DFT results

amorphous InGaZnO₄, O atom (neighbours Ga at 1.93 Å (which has 6 O), Zn at 1.94 Å (5 O), In at 2.07 Å (5 O)), defect-free, melt-quenched sample 5 by LAK ΔSCF on r²SCAN geometries (remark: not checked against measurements; a learned potential made the glass) -> core-electron binding energy shift ΔCEBE of O 1s from the O mean in the defect-free film -0.74 eV